DFT results

rev-vdW-DF2 run on HfRh₆Ti [P4/mmm] (remark: doubtful: it includes the strain energy of another functional's geometry) finished: heat of formation = -0.67 eV/atom
MACE-MPA-0 (machine-learned potential) run on CsRbO2 [Imm2] finished: heat of formation = -1.12 eV/atom